Simulation summary

Si2C in P3m1 was studied in PBEsol, where its DOS near EF (about ±0.4 eV) equals 0.153 states/eV per atom.

Within PET-OMAD-S+D3(BJ) (machine-learned potential), In2GaAs3 in Imm2 (on the lattice of In2GaP3) is found to have a lowest zone-centre optic mode frequency (negative when imaginary) of 22.26 cm^-1.